a-Ga-Zn-O (cation ratio Ga:Zn = 5:1), O atom (bonded to 3 Ga at 1.87 to 1.95 Å) (the higher in coupling of 2 such), defect-free quenched configuration #4
functional: HSE06 on r²SCAN geometries
remark: such values missed their lab check; a learned potential made the glass
NQCC C_Q for ¹⁷O: 4.88 MHz

a-Ga-Zn-O (cation ratio Ga:Zn = 1:1), O atom (neighbours Ga at 1.87 Å (which has 4 O), Ga at 1.87 Å (4 O), Zn at 2.04 Å (4 O), Zn at 2.41 Å (4 O); 3.22 Å from the defect) at an O vacancy holding one H (charge -1; as H on metal; the missing O was bonded to 1 Ga and 2 Zn; nearest metals Zn at 1.5 Å, Zn at 2.1 Å, Ga at 2.7 Å, Ga at 2.9 Å and Ga at 3.4 Å)
functional: r2SCAN meta-GGA
remark: such values missed their lab check; a learned potential made the glass; metals trap two of the electrons
NQCC C_Q for ¹⁷O: 2.73 MHz
electric-field-gradient (EFG) asymmetry η: 0.56

amorphous In-Zn oxide (In:Zn = 1:5), O atom (bonded to 4 Zn; 3.31 Å from the defect) at interstitial H (charge -1; as H on metal; nearest metals In at 1.8 Å, Zn at 1.8 Å, Zn at 2.8 Å, Zn at 2.9 Å and Zn at 3.0 Å)
functional: LAK on r²SCAN geometries
remark: such values missed their lab check; a learned potential made the glass; usually not the lowest form at this charge; the sign means little, as η is near 1
NQCC C_Q for ¹⁷O: 1.69 MHz

non-crystalline InGaZnO$_{4}$, O atom (bonded to 2 In and 1 Ga; 3.09 Å from the defect) at an O vacancy with one H 2.2 Å away (charge -1; as H on metal; the missing O was bonded to 1 In, 1 Ga and 1 Zn; the metals nearest to the vacant site are In at 1.6 Å, Ga at 1.7 Å, Zn at 2.5 Å, Zn at 2.7 Å and Ga at 3.7 Å)
functional: HSE06 on r²SCAN geometries
remark: such values missed their lab check; a learned potential made the glass; metals trap two of the electrons, and in HSE06 such forms are almost never as stable as charge +1
NQCC C_Q for ¹⁷O: 5.08 MHz

a-In-Ga-O (cation ratio In:Ga = 3:1), O atom (bonded to 2 In and 1 Ga at 1.89 to 2.19 Å), defect-free quenched configuration #8
functional: r2SCAN meta-GGA
remark: such values missed their lab check; a learned potential made the glass
NQCC C_Q for ¹⁷O: 3.29 MHz
electric-field-gradient (EFG) asymmetry η: 0.72

amorphous In-Ga-Zn-O (In:Ga:Zn = 5:1:6), O atom (bonded to 2 In and 2 Zn; 2.57 Å from the defect) at interstitial H (charge +1; as a hydroxyl; nearest metals In at 2.6 Å, In at 2.6 Å, Zn at 2.7 Å, Zn at 2.7 Å and In at 3.0 Å)
functional: LAK on r²SCAN geometries
remark: such values missed their lab check; a learned potential made the glass
NQCC C_Q for ¹⁷O: 3.92 MHz

a-Ga-Zn-O (cation ratio Ga:Zn = 2:1), O atom (of a hydroxyl; neighbours Ga at 1.94 Å (which has 3 O), Zn at 2.10 Å (4 O), Zn at 2.12 Å (4 O); H at 0.971 Å; 0.97 Å from the defect) at interstitial H (charge -1; as a hydroxyl; nearest metals Ga at 2.4 Å, Zn at 2.5 Å, Ga at 2.7 Å, Zn at 2.8 Å and Ga at 2.9 Å)
functional: r2SCAN meta-GGA
remark: such values missed their lab check; a learned potential made the glass; metals trap two of the electrons; includes a lasting rearrangement of the glass
NQCC C_Q for ¹⁷O: -6.56 MHz
electric-field-gradient (EFG) asymmetry η: 0.72

a-In-Zn-O (cation ratio In:Zn = 1:1), O atom (bonded to 2 In and 2 Zn; 2.74 Å from the defect) at an O vacancy holding one H (charge +1; as H on metal; the missing O was bonded to 1 In and 3 Zn; nearest metals In at 1.8 Å, Zn at 2.1 Å, Zn at 2.3 Å, Zn at 3.1 Å and Zn at 3.3 Å)
functional: HSE06 on r²SCAN geometries
remark: such values missed their lab check; a learned potential made the glass; includes a lasting rearrangement of the glass
NQCC C_Q for ¹⁷O: -0.71 MHz